We ran rev-vdW-DF2 on one Ge atom filling a single Ru vacancy 1.3 Å beneath the Al-terminated (100) facet of RuAl (remark: this method missed its lab check on pure metals; metastable, as the impurity lies lower away from the site) and found that its substitution energy (Ge taken from solid Ge, Ru returned to solid Ru) is 1.73 eV and its segregation energy (from the like site 4.3 Å deep, negative if this site is favored) is 0.85 eV.